Calculated properties

r²SCAN+rVV10 gives the band of the O-H stretch of hydrogen-bonded OH bonded to two Zn (one mode per cell) at the reacting site after the step O-H* + O-ZnEt* → (O)2Zn* + C2H6 (earlier: ZnEt2 binds at O-H and loses Et as C2H6) on a-InGaZnO$_{4}$ surface at a coverage of 6.9 OH/nm² (1.2 nm² cell) (remark: not checked against measurements; one small patch, and a learned potential made the glass; the product may have lower forms) an IR band intensity per simulation cell (electric field along the surface normal) of 19 km/mol.
a mean-field microkinetic model on optB88-vdW//rev-vdW-DF2 (worse than guessing on published processes) gives CoSi$_{2}$-on-CoSi$_{2}$(110) thermal ALD (Co/Si-terminated starting surface, CoCl$_{2}$ pulse then SiH$_{2}$I$_{2}$ pulse) (doses: 10 Pa for 2 s then 100 Pa for 10 s, with 5 s purges) (remark: this model missed its lab check; growth may be false or begin too cold, as the functionals may put it too far downhill; growth from the precursor alone may be false; some by-products' volatility is assumed; no growth of CoSi2, with solid CoCl2 favoured) a net Co loading per cycle at T = 100 °C of 0.00 atoms/nm² and a net Si loading per cycle at T = 100 °C of 0.00 atoms/nm².
DFT-HSE06 gives a N-for-O substitution complexed with a Sr-for-Zr substitution in m-zirconium oxide (charge +2, spin 1/2, on the O site with 3 Zr at a mean 2.09 Å, about C1 symmetry, nucleus: Zr with 7 O at 2.01 to 2.32 Å and 1 N at 2.63 Å, 2.63 Å from the atom with the most spin) (remark: the isotropic part is numerically unsure by about 3 MHz; the isotropic part lacks core polarization) an A(⁹¹Zr) principal value (smallest in magnitude) of -8.12 MHz, an intermediate-magnitude principal value of the ⁹¹Zr hyperfine tensor of -9.36 MHz and a ⁹¹Zr principal hyperfine coupling constant of largest magnitude of -11.9 MHz.
rev-vdW-DF2 predicts that SiCl4 adsorbed on Si-terminated NiSi2(111) precovered with 1.7 PF3 per nm² (1.15 nm² cell) (remark: this method missed its lab check on clean surfaces) has an adsorption energy E$_{ads}$ (negative = bound) of -0.46 eV and a ΔΔE_ads vs. clean surface (positive = weaker binding) of -0.05 eV.